Simulation summary

At the r2SCAN level, YMgRhIn3 (space group Pmma, orthorhombic) shows an yttrium electric field gradient (Vzz) of -6.04 ×10²¹ V/m², an asymmetry parameter η of the Y EFG tensor of 0.68, a magnesium electric field gradient (Vzz) of -2.99 ×10²¹ V/m², an asymmetry parameter η of the Mg EFG tensor of 0.00, a magnitude of the Mg quadrupole coupling constant of 14.4 MHz and a highest NQR transition frequency for Mg of 4.31 MHz.

At the r2SCAN+rVV10 level, FrCl5 (space group C2/m) shows a francium electric field gradient (Vzz) of 4.93 ×10²¹ V/m² and an asymmetry parameter η of the Fr EFG tensor of 0.20.

According to r2SCAN, Bi2W3O10(TeO3)2 (space group C2/c, monoclinic) has a bismuth electric field gradient (Vzz) of -27.0 ×10²¹ V/m², an asymmetry parameter η of the Bi EFG tensor of 0.94, a magnitude of the Bi quadrupole coupling constant of 276 MHz, a highest NQR transition frequency for Bi of 42.5 MHz, a tellurium electric field gradient (Vzz) of -53.1 ×10²¹ V/m² and an asymmetry parameter η of the Te EFG tensor of 0.48.

At the r2SCAN+rVV10 level, AgSbTeSe (space group Cm, monoclinic) shows a tellurium electric field gradient (Vzz) of -36.1 ×10²¹ V/m², an asymmetry parameter η of the Te EFG tensor of 0.10, a selenium electric field gradient (Vzz) of 26.6 ×10²¹ V/m² and an asymmetry parameter η of the Se EFG tensor of 0.10.

According to r2SCAN, NaYP2S6 (space group P-1, triclinic) has a sodium electric field gradient (Vzz) of 0.71 ×10²¹ V/m², an asymmetry parameter η of the Na EFG tensor of 0.79, a magnitude of the Na quadrupole coupling constant of 1.78 MHz, a highest NQR transition frequency for Na of 0.979 MHz, an yttrium electric field gradient (Vzz) of -4.13 ×10²¹ V/m² and an asymmetry parameter η of the Y EFG tensor of 0.85.

At the r2SCAN level, Ti3GeCN (space group P-3m1, trigonal) shows a germanium electric field gradient (Vzz) of -20.5 ×10²¹ V/m², an asymmetry parameter η of the Ge EFG tensor of 0.00, a magnitude of the Ge quadrupole coupling constant of 97.2 MHz, a highest NQR transition frequency for Ge of 16.2 MHz, a carbon electric field gradient (Vzz) of 0.33 ×10²¹ V/m² and an asymmetry parameter η of the C EFG tensor of 0.00.

According to r2SCAN+rVV10, Cs2CaMgAs2 (space group P-4m2, tetragonal) has a cesium electric field gradient (Vzz) of 1.52 ×10²¹ V/m², an asymmetry parameter η of the Cs EFG tensor of 0.35, a magnitude of the Cs quadrupole coupling constant of 0.126 MHz, a highest NQR transition frequency for Cs of 0.027 MHz, a calcium electric field gradient (Vzz) of 1.63 ×10²¹ V/m² and an asymmetry parameter η of the Ca EFG tensor of 0.00.

At the r2SCAN+rVV10 level, Ba6BiSb2At3 (space group C2/m, monoclinic) shows a bismuth electric field gradient (Vzz) of 11.2 ×10²¹ V/m², an asymmetry parameter η of the Bi EFG tensor of 0.09, a magnitude of the Bi quadrupole coupling constant of 114 MHz, a highest NQR transition frequency for Bi of 19.0 MHz, an antimony electric field gradient (Vzz) of 4.77 ×10²¹ V/m² and an asymmetry parameter η of the Sb EFG tensor of 0.06.